DFT results

Task: estimate the PBEsol result for CoRuPt2Ni4 [Pmmm].
Answer: DOS near E<sub>F</sub> (about ±0.2 eV) 1.466 states/eV per atom, spin polarization ratio near the Fermi energy -29.05 % and maximum site-projected spin moment 1.704 μB

Task: estimate the PBE result for RuNiAl2 [P4/mmm] (+1.5% shear strain between [100] and [001]).
Answer: DOS near E<sub>F</sub> (about ±0.2 eV) 0.351 states/eV per atom, Fermi velocity averaged over the Fermi surface 5.296 10⁵ m/s, strain energy per atom 0.948 meV/atom and shear stress τ 1.573 GPa